Simulation summary

La9Rh4Ir2 [P-3c1], 193Ir Mössbauer spectrum
functional: DFT-r2SCAN
isomeric shift of iridium referred to Ir metal: 3.40 mm/s

Ir$_{2}$VSi [P4/mmm, #123], Ir-193 Mossbauer data
functional: DFT-r2SCAN
isomeric shift of iridium referred to Ir metal: 0.28 mm/s

HfNiIrAl [F-43m], 193Ir Mössbauer spectrum
functional: DFT-r2SCAN
isomeric shift of iridium referred to Ir metal: 1.34 mm/s

Zr$_{4}$RhIr [I422, #97], Ir-193 Mossbauer data
functional: DFT-r2SCAN
isomeric shift of iridium referred to Ir metal: 2.53 mm/s

SrNi$_{3}$Ir$_{2}$ [Cmcm, #63], Ir-193 Mossbauer data
functional: DFT-r2SCAN
isomeric shift of iridium referred to Ir metal: 1.74 mm/s

Y$_{2}$Ir$_{2}$Ga [C2/c, #15], Ir-193 Mossbauer data
functional: DFT-r2SCAN
isomeric shift of iridium referred to Ir metal: 1.44 mm/s

Y2IrAuAl4 intermetallic [Amm2, No. 38], Mössbauer signal from 193Ir nuclei
functional: DFT-r2SCAN
isomeric shift of iridium referred to Ir metal: 0.78 mm/s

V$_{6}$IrAl [Pm$\bar{3}$, #200], Ir-193 Mossbauer data
functional: DFT-r2SCAN
isomeric shift of iridium referred to Ir metal: 2.46 mm/s
quadrupole splitting ΔE$_{Q}$ of Ir: 0.00 mm/s